With r²SCAN-D4//ωB97X-D3(BJ), we obtain for the gas-phase dissociative electron attachment e⁻ + NbCl4(NHtBu) → NbCl3(NHtBu)⁻ + Cl (remark: not checked against measurements) a reaction threshold energy from thermochemistry at 0 K of 1.57 eV. Calculations on N₂(ads) on O-precovered Ir(111) with an O areal density of 9.7 × 10^14 cm⁻² (lateral cell area: 1.03 nm²) with RPBE//rev-vdW-DF2 (remark: the same calculation in rev-vdW-DF2 missed its lab check on clean surfaces; the search may have missed a lower arrangement of the layer; it binds differently on the clean surface) yield an E_ads − E_ads(clean surface), positive if weaker of 0.24 eV. Calculations on hafnium-site copper in hafnon (hafnium silicate) (charge -2, spin 1/2, about C2v symmetry, nucleus: O with 1 Si at 1.62 Å, 1 Cu at 2.06 Å and 1 Hf at 2.19 Å, 2.06 Å from the atom with the most spin, mean of 2 alike) with DD-PBE0 on HSE06 geometries yield an isotropic ¹⁷O HFCC of -44.8 MHz, an axial component of the ¹⁷O hyperfine tensor, (A∥ − A_iso)/2 of -6.54 MHz, a nuclear quadrupole coupling constant of ¹⁷O of 3.48 MHz and a Voronoi atomic spin population ρ of 0.035 electrons. Calculations on a Ga atom (bonded to 4 O; 3.50 Å from the defect) at an O vacancy holding one H (charge +1; as H on metal; the missing O was bonded to 2 In and 1 Ga; nearest metals Ga at 1.9 Å, In at 2.7 Å, Ga at 3.0 Å, Ga at 3.2 Å and In at 3.2 Å) in In-Ga-O in the amorphous phase (In:Ga at. ratio 1:2) with r2SCAN (remark: such values missed their lab check; a learned potential made the glass) yield a nuclear quadrupole coupling constant C_Q of ⁷¹Ga of 15.5 MHz and an EFG tensor asymmetry of 0.52. Calculations on the helium interstitial in anatase titanium dioxide (in the energetically most favorable arrangement on its migration route) with PBEsol (remark: not checked against measurements) yield a relaxation volume in charge state 0 of 2.4 Å^3. With r²SCAN+rVV10, we obtain for the reaction O-Zr(OMe)3* + H2O → O-Zr(OH)(OMe)2* + MeOH (co-reactant's ligand exchange; following O-H* + Zr(OMe)4 → O-Zr(OMe)3* + MeOH; the grafted Zr is bonded to two O of the surface) on hydroxylated monoclinic ZrO₂(-111), with 4.5 bridging OH per nm² (lateral cell size 1.33 nm²) (remark: charges from the smooth valence density) a QTAIM charge on the reacting Zr atom at the transition state of 2.62 e and a QTAIM charge on the reacting H atom at the transition state of 0.65 e. With HSE06 on r²SCAN geometries, we obtain for the As PKA in cubic aluminum arsenide (AlAs) (No. 216) (struck atom bonded to 4 Al, 29.7 eV transferred, single event, 144 atoms per cell, 0 K, initial momentum along [-0.2 -1 -0.57], 29° off the direction to a bonded atom, Al lying 2.1 Å downrange at a lateral offset of 1.2 Å) (remark: not checked against measurements) a max. PE over trajectory frames (perfect lattice taken as zero) of 24.33 eV. With r²SCAN molecular dynamics, we obtain for the B PKA in boron nitride (BN) (hexagonal BN structure, atom with 3 N neighbours, 192 atoms at 0 K, lattice from r2SCAN+rVV10, recoil direction [0.82 0.18 -1 0.92] (69° from a bond), passing 0.7 Å from the B atom 4.3 Å along the path, one run with a 35.7 eV recoil) a distance between the recoiling atom and its original site 256.26 fs into the recoil of 5.40 Å. With PBEsol, we obtain for TiAl3 (I4/mmm) (D022 structure, in tension along [100], other stresses relaxed) (remark: not checked against measurements) a critical engineering strain ε_c at peak tensile stress of 12.5 %. Calculations on the gas-phase dissociative electron attachment e⁻ + Mo(NtBu)Me → MoMe + NtBu⁻ with CCSD(T)//ωB97X-D3(BJ) (remark: not checked against measurements; some of this molecule's thresholds have a large triples correction) yield a reaction threshold energy from thermochemistry at 0 K of 4.15 eV. Calculations on the recoil ejection of Hf from the surface of initially bare monoclinic HfO2(-111), then modified (added HF: 0.8 per nm²) (kick along the outward normal to the Hf atom, which has 6 Hf-O and 1 Hf-F bonds to the surface and lies 1.71 Å below the highest atom, 1.31 nm² cell at 0 K, one trajectory after a recoil of 25.3 eV, the departing fragment being the kicked atoms with any ligands that hung on them, less any that have broken away) with r²SCAN molecular dynamics yield a departing fragment's kinetic energy normal to the surface at 10.3 fs of 23.37 eV, a departing fragment's kinetic energy normal to the surface at 20.8 fs of 19.57 eV, a departing fragment's kinetic energy normal to the surface at 32.8 fs of 15.39 eV, a departing fragment's kinetic energy normal to the surface at 44.8 fs of 11.50 eV, a departing fragment's kinetic energy normal to the surface at 61.3 fs of 6.88 eV and a departing fragment's kinetic energy normal to the surface at 81.92 fs of 3.34 eV. Calculations on the gas-phase reaction HCl + Si(OCH3)(OSiH3)3 → CH3OH + SiCl(OSiH3)3 (second reactant: a molecular model of a methoxy group; surface modeled: silica) with ωB97M-V//ωB97X-D3(BJ) (remark: not checked against measurements) yield a Gibbs free energy of reaction at 100 °C and 1 bar of 13.8 kJ/mol, a Gibbs free energy of reaction at 200 °C and 1 bar of 12.2 kJ/mol, a Gibbs free energy of reaction at 300 °C and 1 bar of 10.6 kJ/mol and a Gibbs free energy of reaction at 400 °C and 1 bar of 9.0 kJ/mol. Calculations on an O atom (bonded to 2 Ga and 1 Zn; 2.40 Å from the defect) at interstitial H (charge -1; as H on metal; nearest metals Ga at 1.6 Å, Ga at 2.5 Å, Zn at 2.6 Å, Ga at 2.9 Å and Ga at 3.1 Å) in Ga-Zn-O in the amorphous phase (Ga:Zn at. ratio 2:1) with HSE06 on r²SCAN geometries (remark: such values missed their lab check; a learned potential made the glass; usually not the lowest form at this charge) yield a ¹⁷O quadrupole coupling C_Q (eQV_zz/h) of 5.94 MHz. Calculations on an O atom (bonded to 1 In and 3 Ga; to 1 In and 2 Ga without the defect; 3.89 Å from the defect) at an O vacancy (charge 0; the missing O was bonded to 2 In and 1 Zn; nearest metals Zn at 1.3 Å, In at 2.1 Å, In at 2.2 Å, Ga at 2.9 Å and Ga at 3.0 Å) in non-crystalline In–Ga–Zn oxide with [In]:[Ga]:[Zn] = 2:1:3 with LAK on r²SCAN geometries (remark: such values missed their lab check; a learned potential made the glass) yield a ¹⁷O quadrupole coupling C_Q (eQV_zz/h) of 2.66 MHz. With r²SCAN+rVV10, we obtain for (001)-oriented polar orthorhombic Hf₀.₅Zr₀.₅O₂ (space group Pca2_1) between short-circuited (110)-oriented molybdenum electrodes (8 cation planes thick, ordered alloy, bcc Mo strained to fit the film, abrupt single-domain model, polarization counted from cubic fluorite, with Mo in place of all the outermost cations and 1 O added for each outermost cation at its top interface, polarized away from the top interface) (remark: not checked against measurements; sensitive to spin; the film became distorted at an interface) an out-of-plane E-field in the film (negative if depolarizing) of -7.3 MV/cm. Calculations on polar Pca2₁ Hf₀.₅Zr₀.₅O₂ with cation-site Y and anion-site H fractions of 6.25% and 3.12% respectively (σ = 0, Hf₁₅Zr₁₅Y₂O₆₂H₂ SQS (one configuration), monodomain, direction 1 = longest axis, direction 3 = +P defined from the fluorite structure) with LDA (remark: not checked against measurements) yield an e33 of -1.55 C/m2, an e31 of -1.02 C/m2, an e32 of -1.46 C/m2, an e15 of -0.11 C/m2 and an e24 of 0.70 C/m2.